Simulation summary

formula & symmetry & case & functional & remark & result \\
\hline
Ru$_{2}$Al$_{3}$ & I4/mmm & zinc diffusion by exchange with a vacancy, substitutional on the Ru site, paired with V_Ru & r2SCAN & - & Bader charge of Zn (in the lowest state) -0.72 e; magnetic moment of Zn (in the lowest state) 0 μB; relaxation volume (in the lowest state) 1.3 Å³; shortest Zn-Al distance (in the lowest state) 2.60 Å; shortest Zn-Ru distance (in the lowest state) 2.77 Å \\
bare wurtzite ZnO(10-10) & - & surface Zn atom (bonded to H and 3 O; level with the adsorbate-free surface's top heavy atom) beside reacted Si2H6 (split into H4Si2 (on O and Zn) and 2 × H (on Zn)), coverage 0.75 per nm² & r²SCAN on r²SCAN+rVV10 geometries & other products may be lower & Bader charge of Zn (ground state) 1.19 e; Bader charge of Zn (with the core hole, counting its charge) 1.75 e \\